Computed values

[DFT-r2SCAN] Nb2MoRh (P4/mmm): Nb 4d electron count per atom (filled states) = 4.1, occupied Nb 4d band centre relative to E_F = -2.87 eV, Mo 4d electron count per atom (filled states) = 5.3, occupied Mo 4d band centre relative to E_F = -2.45 eV, Rh 4d electron count per atom (filled states) = 8.2, occupied Rh 4d band centre relative to E_F = -3.57 eV
[r2SCAN+U+rVV10] Mn2AtCl3 (P-3m1): ΔH_f = -1.35 eV/atom